Simulation summary

| Compound | Method | Remark | Result |
|---|---|---|---|
| melt-quenched amorphous Si0.86Ba0.09Al0.05O0.5N0.92 | r2SCAN+rVV10 | a learned potential made the glass | mass per unit volume 3.212 g/cm³; modulus of elasticity in tension 157 GPa; average cation coordination 4.38; average bond length 1.921 Å; energy of formation ΔE_f -1.71 eV/atom |
| melt-quenched amorphous Si0.73Mg0.27O0.34N0.93 | r2SCAN with HSE06's shift | a learned potential made the glass | calculated optical band gap (Tauc) 4.79 eV; refractive index (633 nm) 1.914 |
| melt-quenched amorphous ZnO-Ga2O3 (molar ratio 72.6:27.4) | r2SCAN+rVV10 | a learned potential made the glass | mass per unit volume 5.309 g/cm³; modulus of elasticity in tension 94.9 GPa; average cation coordination 4.30; average bond length 1.935 Å; energy of formation ΔE_f -1.77 eV/atom |
| amorphous Ge50Ga15Te27Se8 | r2SCAN with HSE06's shift | a learned potential made the glass | refractive index (1550 nm) 4.369 |
| melt-quenched amorphous N55Si45 (ρ = 2.895 g/cm³) | r2SCAN+rVV10 | a learned potential made the glass | modulus of elasticity in tension 244 GPa; average bond length 1.784 Å; energy of formation ΔE_f -0.997 eV/atom; pressure -6.6 GPa |
| melt-quenched amorphous As39S26.6Sb20Se14.3 | a learned potential | - | density (d) 4.227 g/cm³; number density (ρ_N) 34.66 atoms/nm³; ⟨r⟩ 2.631 |
| amorphous Si64La36 oxide | HSE06 | a learned potential made the glass | calculated electronic gap counting tail states 5.87 eV |
| amorphous H46C19N19Si16 at 2.054 g/cm³ | r2SCAN with HSE06's shift | a learned potential made the glass; this method failed a lab check: refractive index | refractive index (633 nm) 1.921 |
| melt-quenched amorphous La2O3-HfO2 (molar ratio 56.2:43.8) | r2SCAN+rVV10 | a learned potential made the glass | mass per unit volume 6.996 g/cm³; modulus of elasticity in tension 86.5 GPa; average cation coordination 6.37; average bond length 2.370 Å; energy of formation ΔE_f -3.72 eV/atom |
| melt-quenched amorphous Se34.4S28.1Sb25Ge12.5 | HSE06 | a learned potential made the glass | calculated band gap E_g excluding band-tail states 2.44 eV |
| melt-quenched amorphous SnO2-SiO2-Al2O3 (molar ratio 83.3:12.5:4.2) | r2SCAN with HSE06's shift | a learned potential made the glass | calculated optical band gap (Tauc) 2.53 eV; refractive index (633 nm) 1.998 |
| melt-quenched amorphous Al2O3-SiO2-Y2O3-CaO (molar ratio 36:45.6:11:7.4) | r²SCAN | a learned potential made the glass | ε(0) 8.65 |
| melt-quenched amorphous HfO2-Y2O3-La2O3 (molar ratio 84.4:9.2:6.4) | r2SCAN with HSE06's shift | a learned potential made the glass | calculated optical band gap (Tauc) 5.51 eV; refractive index (633 nm) 2.057 |
| melt-quenched amorphous Nb2O5-TiO2-GeO2 (molar ratio 40.8:42.3:16.9) | r²SCAN | a learned potential made the glass | ε(0) 22.3 |
| amorphous Ta47Hf30Ti12Zr11 oxide | r2SCAN with HSE06's shift | a learned potential made the glass | calculated optical band gap (Tauc) 4.57 eV; refractive index (633 nm) 2.101 |
| melt-quenched amorphous Ta2O5-SiO2-ZrO2-HfO2 (molar ratio 37:32.9:16.4:13.7) | r²SCAN | a learned potential made the glass | ε(0) 13.1 |
| melt-quenched amorphous Se60Sb25As15 | r2SCAN+D3 | a learned potential made the glass | calculated band gap E_g excluding band-tail states 1.56 eV |
| melt-quenched amorphous ZnO-Ga2O3-In2O3 (22.7 mol% Ga2O3 and 19.1 mol% In2O3, balance ZnO) | r2SCAN+rVV10 | a learned potential made the glass | mass per unit volume 5.815 g/cm³; modulus of elasticity in tension 102 GPa; average cation coordination 4.66; average bond length 2.013 Å; energy of formation ΔE_f -1.77 eV/atom |
| melt-quenched amorphous HfO2-Y2O3 (molar ratio 93:7) | r²SCAN | a learned potential made the glass | ε(0) 19.8 |
| amorphous Ge19Te54Se27 | r2SCAN with HSE06's shift | a learned potential made the glass | refractive index (1550 nm) 3.611 |
| amorphous Al50Hf50 oxynitride with 18% N | r2SCAN+rVV10 | a learned potential made the glass | mass per unit volume 6.868 g/cm³; modulus of elasticity in tension 159 GPa; average cation coordination 5.25; average bond length 1.992 Å; energy of formation ΔE_f -3.08 eV/atom |
| melt-quenched amorphous SnO2-In2O3-ZnO (22 mol% In2O3 and 17.1 mol% ZnO, balance SnO2) | r2SCAN with HSE06's shift | a learned potential made the glass | refractive index (633 nm) 2.109 |
| melt-quenched amorphous Sb25Te75 | r2SCAN with HSE06's shift | a learned potential made the glass | refractive index (1550 nm) 5.225 |
| melt-quenched amorphous In2O3-SnO2-HfO2-Al2O3 (molar ratio 38.3:34:24.1:3.5) | r²SCAN | a learned potential made the glass | ε(0) 16.0 |
| melt-quenched amorphous Ta2O5-HfO2-SiO2 (molar ratio 66.7:21.7:11.7) | r²SCAN | a learned potential made the glass | ε(0) 16.4 |
| amorphous Al67Hf18Si15 oxide | r²SCAN | a learned potential made the glass | ε(0) 9.59 |
| melt-quenched amorphous HfO2-La2O3 (molar ratio 77.3:22.7) | r2SCAN+rVV10 | a learned potential made the glass | mass per unit volume 8.139 g/cm³; modulus of elasticity in tension 114 GPa; average cation coordination 6.49; average bond length 2.256 Å; energy of formation ΔE_f -3.76 eV/atom |
| melt-quenched amorphous TiO2-SiO2-La2O3 (molar ratio 67.4:25.7:7) | r2SCAN with HSE06's shift | a learned potential made the glass | calculated optical band gap (Tauc) 4.25 eV; refractive index (633 nm) 2.110 |
| amorphous Si91Ti9 oxynitride with 10% N | a learned potential | - | density (d) 2.359 g/cm³; number density (ρ_N) 68.82 atoms/nm³; mean coordination of the cations 4.032 |
| melt-quenched amorphous Te54Sb19Sn14Ge13 | r2SCAN+rVV10 | a learned potential made the glass | mass per unit volume 5.858 g/cm³; modulus of elasticity in tension 23.1 GPa; ⟨CN⟩ 2.85; average bond length 2.879 Å; energy of formation ΔE_f -0.0266 eV/atom |
| amorphous As26Ge22Se52 | r2SCAN with HSE06's shift | a learned potential made the glass | refractive index (1550 nm) 2.867 |
| melt-quenched amorphous Si0.65Mg0.3B0.05O0.77N0.6 | r²SCAN | a learned potential made the glass | ε(0) 7.80 |